Computed values

rev-vdW-DF2 gives H₂S adsorbate on a clean ZrN(100) substrate (coverage 0.73 per nm², reacted: split into SH (on Zr) and H (on Zr), 1 S-H bond opened) (remark: the same calculation in r2SCAN+rVV10 missed its lab check; other products may be lower) an adsorption energy with surface reaction, referenced to the gas-phase molecule (exothermic negative) of -1.89 eV.
RPBE-D3//r2SCAN+rVV10 predicts that Si(100)-(2×1) with one OH and one H on each dimer (OH all on the same side of the row) and adsorbed GeCl₄ (coverage 0.85 per nm², reacted: split into GeCl3 (on Si) and Cl (on Si), 1 Ge-Cl bond opened) (remark: not checked against measurements; the clean slab may have lower forms; other products may be lower) has an adsorption energy with surface reaction, referenced to the gas-phase molecule (exothermic negative) of -1.22 eV.
vdW-DF2 gives Sn(NMe2)4 adsorbed on bare Ru(0001) (coverage 0.99 per nm², reacted: split into SnC6H18N3 (on Ru) and C2H6N (on Ru), 1 Sn-N bond opened) (remark: the same calculation in r2SCAN+rVV10 missed its lab check; other products may be lower) an adsorption energy with surface reaction, referenced to the gas-phase molecule (exothermic negative) of -3.54 eV.
HSE06-D3//r2SCAN+rVV10 predicts that atomic O adsorbed on 4H-SiC(0001), with one H on each top Si atom (coverage 1.02 per nm², reacted: OH (with H from the surface, on Si)) (remark: not checked against measurements; other products may be lower) has an adsorption energy with surface reaction, referenced to the gas-phase molecule (exothermic negative) of -6.15 eV.
r2SCAN+rVV10 predicts that AlMe2Cl adsorbed on bare rutile SnO2(110) (coverage 0.78 per nm², reacted: split into AlCH3Cl (on O) and CH3 (on O), 1 Al-C bond opened) (remark: not checked against measurements; electrons probably enter the slab's conduction band, so it's sensitive to the cell and method; depends on the slab's thickness; counts from the monomer, though the vapour can be largely dimers; other products may be lower) has an adsorption energy with surface reaction, referenced to the gas-phase molecule (exothermic negative) of -4.18 eV.
RPBE-D3//r2SCAN+rVV10 gives Zr(NMe2)4 adsorbed on hydroxylated monoclinic HfO2(-111), with 2.3 terminal OH, 2.3 bridging OH and 2.3 H2O per nm² (coverage 0.76 per nm², reacted: ZrC8H26N4 (with H2 from the surface, on O)) (remark: not checked against measurements; other products may be lower) an adsorption energy with surface reaction, referenced to the gas-phase molecule (exothermic negative) of -2.00 eV.
RPBE-D3//r2SCAN+rVV10 predicts that SiH3Cl adsorbed on bare anatase TiO2(101) (coverage 0.86 per nm², reacted: split into SiH3 (on O) and Cl (on Ti), 1 Si-Cl bond opened) (remark: not checked against measurements; other products may be lower) has an adsorption energy with surface reaction, referenced to the gas-phase molecule (exothermic negative) of -0.92 eV.
vdW-DF2 predicts that Ni(PF₃)₄ adsorbed on the bare (111) facet of Cu (coverage 1.14 per nm², reacted: split into NiP3F9 (on Cu) and PF3 (on Cu), 1 Ni-P bond opened) (remark: the same calculation in r2SCAN+rVV10 missed its lab check; other products may be lower) has an adsorption energy with surface reaction, referenced to the gas-phase molecule (exothermic negative) of -0.67 eV.
HSE06-D3//r2SCAN+rVV10 predicts that SiI₄ on an unpassivated Ge(100) wafer surface, p(2×2) with buckled dimers (coverage 0.78 per nm², reacted: split into SiI2 (on Ge) and 2 × I (on Ge), 2 I-Si bonds opened) (remark: the same calculation in r2SCAN+rVV10 missed its lab check; other products may be lower) has an adsorption energy with surface reaction, referenced to the gas-phase molecule (exothermic negative) of -3.45 eV.
r2SCAN+rVV10 predicts that XeF₂ adsorbed on α-cristobalite SiO₂(101) with a mixed termination of 2.4 trimethylsiloxy and 2.4 OH nm⁻² (coverage 0.61 per nm², reacted: split into Xe (unbound), F (on Si) and CH3F (with CH3 from the surface, unbound), 2 Xe-F bonds opened) (remark: not checked against measurements; one of several forms of this termination; other products may be lower) has an adsorption energy with surface reaction, referenced to the gas-phase molecule (exothermic negative) of -5.41 eV.
vdW-DF2 gives MeSO3H adsorbed on bare W(110) (coverage 0.88 per nm², reacted: split into CH3SO2 (on W) and OH (on W), 1 S-O bond opened) (remark: the same calculation in r2SCAN+rVV10 missed its lab check; other products may be lower) an adsorption energy with surface reaction, referenced to the gas-phase molecule (exothermic negative) of -3.82 eV.
HSE06-D3//r2SCAN+rVV10 predicts that SiH₃(NiPr₂) adsorption complex on hydroxylated wz-ZnO(10-10) (3.0 terminal OH/nm², 3.0 bridging OH/nm², 3.0 H₂O/nm²) (coverage 0.75 per nm², reacted: SiC6H18N (with H from the surface, on O), 1 Si-H bond opened and 1 N-H bond formed) (remark: not checked against measurements; other products may be lower) has an adsorption energy with surface reaction, referenced to the gas-phase molecule (exothermic negative) of -0.98 eV.